First-principles data

NiRh4Zn2Ge (space group P4/mmm) was studied in DFT (r2SCAN), where its bulk elastic modulus equals 214 GPa.
HfPdZn (space group P4/mmm) was studied in DFT (r2SCAN), where its per-atom electron population of the occupied Hf(5d) states equals 3.3, its band center ε_5d − EF of occupied Hf states equals -2.78 eV, its per-atom electron population of the occupied Pd(4d) states equals 9.3, its band center ε_4d − EF of occupied Pd states equals -4.13 eV, its per-atom electron population of the occupied Zn(3d) states equals 9.9 and its band center ε_3d − EF of occupied Zn states equals -7.91 eV.
Within DFT (r2SCAN), SrPt5As2 (space group Immm) is found to have an average Bader volume per Sr atom of 17.1 Å^3, an average Bader volume per Pt atom of 19.6 Å^3 and an average Bader volume per As atom of 14.9 Å^3.
RbK2GeF8 (space group P2/m) was studied in DFT (r2SCAN), where its K quadrupolar coupling magnitude equals 1.29 MHz, its highest-frequency K NQR line equals 0.657 MHz, its electric field gradient Vzz at Ge equals 1.39 ×10²¹ V/m², its EFG asymmetry parameter η at the Ge site equals 0.21, its Ge quadrupolar coupling magnitude equals 6.58 MHz and its highest-frequency Ge NQR line equals 1.09 MHz.